θ-CuGa2 (P4/mmm), neutral Cu-on-Ga antisite, 24-atom cell, Cu-rich; LDA; E_f: 0.13 eV
Ge5S2Te3 (Cm), neutral S vacancy (site 1 of 2), 30-atom cell, from the pure elements; GGA-PBEsol; E_f: 2.27 eV
willemite-II silicon nitride (I-43d), neutral native nitrogen interstitial, N-rich limit, 28-atom supercell; GGA-PBE (remark: doubtful: it includes the strain energy of another functional's geometry); E_f: 5.33 eV
tetragonal Ta3NbSi4C8 (I-4m2), neutral silicon on the tantalum site (site 2 of 2), 32-atom simulation cell, with respect to the elemental phases; WC (remark: doubtful: it includes the strain energy of another functional's geometry); E_f: -0.82 eV
PdPtSTe (Pmm2), neutral Pd-on-Pt antisite, 32-atom cell, from the pure elements; GGA-PBEsol; E_f: -0.05 eV
WMoAl10 (P312), neutral Al vacancy (site 5 of 5), 36-atom cell, from the pure elements; r²SCAN; E_f: 2.21 eV
TiSn2Se6 (P-3m1), neutral Ti vacancy, 36-atom cell, from the pure elements; PBE+D3(BJ); E_f: 4.68 eV
monoclinic SiGe (Cm), neutral silicon vacancy defect (site 5 of 5), Si-rich limit, 30-atom supercell; GGA-PBE (remark: doubtful: it includes the strain energy of another functional's geometry); E_f: 2.19 eV